First-principles data

Ag2Cu3 in I4/mmm, (001) surface, 8.7 Å film by MS0 (remark: doubtful: it includes the strain energy of another functional's geometry) → specific surface energy 0.95 J m-2
BeZnSeTe in P3m1 by GW (G0W0 from r2SCAN) → calculated E_gap 2.75 eV
Bi₂Se₃O₁₀ in C2/c, arsenic incorporated on the oxygen sublattice (As_O) (site 4 of 5), 1 in 20 by r2SCAN (remark: doubtful: the result may have an error that comes from the set-up or the analysis) → highest spin magnetic moment among all atomic sites 0.192 μ_B
ScHf2N3 in P-3m1 by rev-vdW-DF2 (remark: doubtful: it includes the strain energy of another functional's geometry) → heat of formation -2.20 eV/atom
Y3NiIn2Ga3 in P-62m by PBEsol → heat of formation -0.58 eV/atom
Al₇P₆As in Imm2, silicon incorporated on the aluminum sublattice (Si_Al) (site 1 of 4), 1 in 14 by DD-RSH-CAM → calculated E_LUMO − E_HOMO 0.000 eV
Mn3FeSi4 in R3, neutral Fe vacancy, 32-atom cell by r2SCAN → mean density of states in a window of roughly ±0.4 eV centred on E_F 0.429 states/eV per atom, spin polarization P close to the Fermi level -40.07 %, total magnetization of the cell 26.86 μ_B, highest spin magnetic moment among all atomic sites 2.441 μ_B
(112̄0) Ti₄AlGeN₂ surface in P6̄m2, 7.4 Å film by r2SCAN → specific surface energy 2.17 J m-2
La3Si2CO9F3 in Amm2 by PBEsol → heat of formation -3.02 eV/atom
(100) YCuOSe surface in P4/nmm, 5.8 Å film by SevenNet-0 (machine-learned potential) → specific surface energy 0.84 J m-2
ZrPd₂Sb in P6₃/mmc, germanium incorporated on the antimony sublattice (Ge_Sb), 1 in 8 by PBEsol → mean density of states in a window of roughly ±0.4 eV centred on E_F 0.545 states/eV per atom
(112̄0) HgZn₃S₄ surface in P3m1, 9.6 Å film by HSE06 → ionization potential (IP) 6.47 eV
CoNi4Cu5 in C2/m, (110) surface, 10.1 Å film by HSE06 (remark: doubtful) → vacuum work function 4.20 eV
Cs₂KIrF₆ in Fm3̄m, cadmium incorporated on the iridium sublattice (Cd_Ir), 1 in 4 by PBEsol → total magnetization of the cell 1 μ_B
montroydite (HgO) in Pnma by r2SCAN+rVV10 (remark: doubtful: it includes the strain energy of another functional's geometry) → heat of formation -0.43 eV/atom; vs experimental value: formation enthalpy -21.71 kcal/mol (montroydite, red form)
TaW₃S₂Se₆ in Pmm2, chlorine incorporated on the selenium sublattice (Cl_Se) (site 1 of 3), 1 in 12 by HSE06 → mean density of states in a window of roughly ±0.4 eV centred on E_F 0.179 states/eV per atom